Calculated properties

formula & system & theory & remark & C_Q (e²qQ/h) of ¹⁷O [MHz] \\
\hline
amorphous oxide of In and Zn in the atomic ratio 1:1 & O atom (bonded to 2 In and 2 Zn at 2.01 to 2.21 Å), defect-free, quenched sample 4 & HSE06 on r2SCAN geometries & such values missed their lab check; a learned potential made the glass & -1.11 \\
amorphous InGaZnO4 & O atom (bonded to 1 In and 2 Ga; to 2 In and 2 Ga without the defect; 1.95 Å from the defect) at an O vacancy (charge +2; the missing O was bonded to 1 In, 1 Ga and 1 Zn; nearest metals In at 2.1 Å, Ga at 2.3 Å, Zn at 2.4 Å, In at 3.0 Å and In at 3.4 Å) & HSE06 on r2SCAN geometries & such values missed their lab check; a learned potential made the glass & 5.32 \\